First-principles data

Crystal; Symmetry; Case; Functional; Remark; Result
rutile titanium dioxide; -; ruthenium interstitial (Ru_i); r2SCAN with HSE06 band edges + a polaron self-interaction correction; "a lower state may be missing; less sure for a partly filled d or f shell; the host's gap is unsure"; "transition level above valence band (+2/+1) 3.27 eV; transition level below conduction band (+2/+1) 0.11 eV"
yttrium aluminum garnet (YAG); -; tin incorporated on the yttrium sublattice (SnY); DFT-HSE06; "the host's gap may be too narrow; this method missed its lab check"; "transition level above valence band (+1/-1) 3.90 eV; transition level below conduction band (+1/-1) 2.40 eV"
3R-MoS2; R3m; interstitial Ta; DD-RSH-CAM; "a lower state may be missing; spin-orbit coupling matters here, and is left out; a less sure level; less sure for a partly filled d or f shell; a charge may not be stable; this method missed its lab check"; "transition level above valence band (+3/+2) 0.44 eV; transition level below conduction band (+3/+2) 0.94 eV; transition level above valence band (+2/+1) 0.67 eV; transition level below conduction band (+2/+1) 0.71 eV"
bromellite (beryllium oxide); -; missing beryllium atom (VBe), lowest-energy structure taken separately for each charge; DFT-HSE06; not checked against measurements; "transition level above valence band (-1/-2) 2.41 eV; pressure coefficient of the transition level's height above the valence band (-1/-2) 12 meV/GPa; pressure coefficient of the transition level's depth below the conduction band (-1/-2) 38 meV/GPa"